Calculated properties

Crystal  Space group  Method  Remark  Result  experiment
CaWO4  I41/a  DFT-r2SCAN  without LO-TO splitting  ω_max(Γ) 925 1/cm  highest zone-centre phonon 912 cm⁻¹ (scheelite, single crystal, Raman, Ag mode)
β1-ZnNi  -  DFT-r2SCAN  -  net magnetization 0.0 μB per atom  -